triclinic InOPS₃ in #1 by LDA => volume 21.1 Å^3/atom
LaCo2Ga2 in I4/mmm by r2SCAN (remark: without LO-TO splitting) => top zone-centre optical mode 286 cm-1
monoclinic ordered LuTa₀.₅Nb₀.₅Se₄ in #3 by BEEF-vdW (remark: doubtful: the cell and its end members may not have kept one structure) => E_mix (ref. LuTaSe₄ and LuNbSe₄, both P2/c) 0.239 meV per atom
monoclinic ordered Ge₂.₅Sn₁.₅C₃ in #8 by PBEsol => wavenumber of the lowest-lying optical phonon at the Brillouin zone centre (negative if imaginary) 34.77 cm-1
Mg2Cd2SSe3 in P3m1, -1% biaxial strain in the (11-20) plane by r2SCAN => volume 26.4 Å^3/atom
TaW2MoAs4 in Amm2 by r2SCAN+SOC => volume 16.4 Å^3/atom
tetragonal AgAu₃Ti₂ in #99 by PET-OMat-S (machine-learned potential) => c44 64.58 GPa, Poisson's ratio νH in the Hill approximation 0.386
Al2CO in I-42d by GW (G₀W₀@HSE06) => calculated direct gap Eg,dir 3.832 eV
rhombohedral NbS₂ in #166 by HSE06+D3(BJ) => wavenumber of the lowest-lying optical phonon at the Brillouin zone centre (negative if imaginary) 238.4 cm-1
CdAu2F8 in C2/m by r2SCAN+rVV10 (remark: doubtful) => electron effective mass 1.43 m₀
tetragonal MoNi₂Ru₂ in #107 by PET-OMat-S (machine-learned potential) => E_f 0.14 eV/atom
hexagonal C₂GeSTi₄ in #187, on the lattice of Hf4GeC2S by PBEsol+DMFT => largest screened d-shell local moment in the paramagnetic phase 0.088 μ_B, largest unscreened (instantaneous) d-shell local moment 1.564 μ_B, ratio of the quasiparticle effective mass to the band mass 1.142